DFT results

a 2-atom Nb cluster on bare Si(100), with buckled dimers (p(2×2)) was studied in r2SCAN+rVV10 (remark: this method missed its lab check; reactions weren't searched for, so a lower one may exist), where its energy of a form that breaks surface bonds, relative to the lowest intact form equals -0.63 eV.
Within r2SCAN+rVV10, a 5-atom Co cluster on bare wurtzite ZnO(10-10) (remark: this method missed its lab check; reactions weren't searched for, so a lower one may exist) is found to have an energy of a form that breaks surface bonds, relative to the lowest intact form of -0.47 eV.